Calculated properties

HSE06 run on Zr3Ti3Sn2Si (P-62m) finished: density of states within about 0.4 eV of the Fermi energy = 0.321 states/eV per atom, G_VRH = 72.52 GPa, E_VRH = 181.8 GPa, C11 = 223.2 GPa, C12 = 71.25 GPa, C13 = 93.92 GPa